When a surface O atom (bonded to H and Zn, and to Sn of the adsorbate; accepting an H bond from O, donating an H bond to O; 0.7 Å above the adsorbate-free surface's top heavy atom) beside the adsorbed product of the step O-Sn(iPr)(NMe2)2* + H2O → O-Sn(iPr)(NMe2)(OH)* + HNMe2 (earlier: Sn(iPr)(NMe2)3 binds at O-H and loses NMe2 as HNMe2) on hydroxylated wurtzite ZnO(0001) with a bridging OH density of 5.6 × 10¹⁴ cm⁻² (coverage 0.92 per nm²) is calculated with r2SCAN on r2SCAN+rVV10 geometries (remark: the slab has an unscreened polarization field; the product may have lower forms), the ground-state QTAIM charge of O is -1.30 e and the Bader charge of O with the core hole (hole charge included) is -0.88 e.
We ran rev-vdW-DF2 on the reaction (Cp)* → cyclo[CCHCHCHCH]* + H* on Ni-terminated δ-Ni2Si(100) (axes b < a < c) precovered with 15.3 Si per nm² (1.05 nm² cell) (remark: the barrier may be too high, as the path starts above the reactants' lowest state) and found that its breaking C-H bond distance at the TS is 1.63 Å, its magnitude of the imaginary frequency at the transition state in the rigid-slab approximation is 1039 cm-1, its total net Bader charge of the adsorbed species in the TS geometry is -1.31 e and its zero-point vibrational energy correction to the forward reaction barrier is -0.21 eV.
When an ordered monolayer of the sulfonic acid C12H26O3S (R-SO3H → RSO3* + H*, R = dodecyl, H* on a surface anion) on adsorbate-free β-phase Ga2O3(010) is calculated with r2SCAN+rVV10 on rev-vdW-DF2 geometries (remark: this kind of calculation missed its lab check), the optimal packing density among 1.46, 2.91 and 4.37 (lowest energy per molecule) is 1.46 molecules/nm².
We ran TASK on H-decorated O vacancy near the interface of amorphous Al2O3 on amorphous SiO2 (2.1 Å into the amorphous Al2O3 from interface 1) (remark: one site in one model; shallow levels aren't counted; the passivant doesn't stay bonded at the defect; the defect moves or rebonds away from this site; includes a wider rearrangement of the stack; its depth differs with its charge) and found that its stable charge state at the VBM of amorphous Al2O3 is 3 e and its charge state of lowest formation energy at the conduction band minimum of amorphous Al2O3 is -1 e.
When HCHO* → CH2* + O* on Rh(111) precovered with 3.0 CH2CHCH2/nm² (1.01 nm² cell) is calculated with r2SCAN+rVV10//rev-vdW-DF2 (remark: the same calculation in rev-vdW-DF2 missed its lab check on clean surfaces' barriers; any barrier to entering the layer is left out; the slab's lower magnetic state isn't used), the Ea,app (from the gas-phase reactant) is -0.24 eV.
We ran r2SCAN on an O atom (bonded to 2 In and 1 Ga; 3.78 Å from the defect) at interstitial H (charge +1; as a hydroxyl; nearest metals In at 2.5 Å, In at 2.5 Å, In at 2.8 Å, In at 3.0 Å and In at 3.3 Å) in amorphous 4:1:1 indium-gallium-zinc oxide (remark: such values missed their lab check; a learned potential made the glass) and found that its ¹⁷O QCC (C_Q) is 4.75 MHz and its η (EFG) is 0.76.
When α-PbO2-type TiO2 with 4 Sb for Ti and 1 Ti vacancy in 16 formula units (lowest arrangement found, stress-free) is calculated with PBEsol (remark: the same calculation in r2SCAN+rVV10 missed its lab check; the rutile cell can't hold a distortion that may lower it; these methods wrongly put other TiO2 phases below rutile; the α-PbO2-type cell's phonons weren't tested), the total-energy difference (this phase minus rutile) is 16.1 meV per formula unit.
We ran HSE06 on r2SCAN+rVV10 geometries on polar o-HfO2 with 12.5% of the cations replaced by Ti (clamped to the polar phase's (111) plane at -2% biaxial strain, in its own lowest orientation, one quasi-random Hf28Ti4O64 cell) (remark: not checked against measurements) and found that its highest occupied level relative to that of the polar Pca2_1 film, aligned at the anions is 0.00 eV and its CBO with respect to the polar Pca21 film, aligned at the anions is 0.00 eV.
When the 11 O atoms (those within 4 Å of the defect) at an O vacancy (charge +2; the missing O was bonded to 3 Ga and 1 Zn; nearest metals Ga at 2.4 Å, Ga at 2.4 Å, Ga at 2.5 Å, Zn at 2.7 Å and Zn at 3.0 Å) in amorphous ternary oxide containing gallium and zinc in a mole ratio of 2 to 1 is calculated with r2SCAN (remark: not checked against measurements; a learned potential made the glass; includes a lasting rearrangement of the glass; without the cell's charged background, about 0.2 eV higher per unit of positive charge), the average initial-state O 1s BE shift vs. the same atoms in the defect-free cell is 0.19 eV.
When a lanthanum dopant on a boron site in c-boron phosphide (charge +1, 1 unpaired electron, La relaxed off the site, no free-carrier scattering, 1e20 defects/cm³) is calculated with PBEsol (partly with r2SCAN force constants) + T-matrix and Boltzmann transport (remark: the same calculation in r2SCAN missed its lab check on dopants that give free carriers; leaves out scattering by the defect's spin or reorientation; rough, as its electronic state depends on the k-points; sensitive to a small gap between the defect's levels), the decrease in the lattice contribution to the thermal conductivity at 300 K is 82 % and the additional thermal resistivity at 300 K is 9.0 m K/kW.
We ran r2SCAN ΔSCF on r2SCAN+rVV10 geometries on an N atom (in C8H20N2OTa; bonded to 2 C and Ta) of the adsorbed product of the step O-Ta(NtBu)(NEt2)2* + H2O → O-Ta(NtBu)(NEt2)(OH)* + HNEt2 (earlier: Ta(NtBu)(NEt2)3 binds at O-H and loses NEt2 as HNEt2) on hydroxylated hexagonal La2O3(0001), with 10.0 OH per nm² (coverage 0.83 per nm²) (remark: its lab check passed, but had no case like this; one of several forms of this termination; the surface is metastable, as it has a lower form; the product may have lower forms; a little less sure, as it converged slowly) and found that its N 1s core-level binding energy (CLBE, from the surface's pre-adsorption vacuum level, aligned to one measured peak) is 401.37 eV.
When an isolated slab with 6 metal-atom layers built from bulk ferroelectric Pca21 ZrO2 in the (010) orientation (polar axis c, with 1 × (3 O replaced by 2 N) on each face per 27 Å² cell) is calculated with HSE06 on r2SCAN+rVV10 geometries (remark: not checked against measurements; the bare film is only metastable), the oxygen-to-nitrogen exchange reaction energy of the bare film with NH3, evolving H2O, per 3 O replaced by 2 N (negative when favoured) is 4.485 eV and the IP − IP_bare (each from the bulk valence band edge and averaged over both faces) is -1.78 eV.
When CH3CHCH2* → CH2CHCH2* + H* on Ir(211) precovered with 7.3 CO/nm² (1.09 nm² cell) is calculated with r2SCAN+rVV10//rev-vdW-DF2 (remark: the same calculation in rev-vdW-DF2 missed its lab check on clean surfaces' barriers; the layer has a lower arrangement that the search missed; the barrier may be too high, as the path starts above the reactants' lowest state; the layer rearranges into a higher form than its reference, and a lower one may exist; any barrier to entering the layer is left out), the Ea,app (from the gas-phase reactant) is -1.38 eV.
When a surface O atom (bonded to 2 Hf, and to Mo of the adsorbate; 0.3 Å below the adsorbate-free surface's top heavy atom) beside intact adsorbed MoF6 on fluorinated monoclinic HfO2(001), with 7.6 bridging F per nm² (coverage 0.95 per nm²) is calculated with r2SCAN on r2SCAN+rVV10 geometries (remark: one of several forms of this termination; the surface is metastable, as it has a lower form; partly dissociated, with a bond stretched by over 18%; at best metastable, as a reacted form is lower), the ground-state QTAIM charge of O is -1.07 e and the Bader charge of O with the core hole (hole charge included) is -0.71 e.
We ran rev-vdW-DF2 on CF2C(O)CHC(CF3)O adsorbate on Al/Cu-terminated θ-phase CuAl2(101) and found that its q_Bader(ads) is -1.83 e, its change in work function due to adsorption of one adsorbate per 1.88 nm² is 0.08 eV and its largest harmonic frequency of the adsorbed species is 3136 cm-1.
We ran r2SCAN on HSE06 geometries on Mg on Al's site next to a vacancy of N in wurtzite AlN (space group P63mc) (charge +1, spin 1/2, about Cs symmetry, nucleus: Al with 4 N at 1.86 to 1.92 Å, 2.97 Å from the atom with the most spin, mean of 2 alike) and found that its aluminum-27 nuclear quadrupole coupling eQV_zz/h is -3.39 MHz and its N↑ − N↓ in the atom's Voronoi cell is 0.004 electrons.